First-principles data

Ca4P2Se in Pbam, no. 55 | r²SCAN | net moment: 0.0 μB per atom
CrVN in P4/nmm, no. 129 | r²SCAN | net moment: 0.0 μB per atom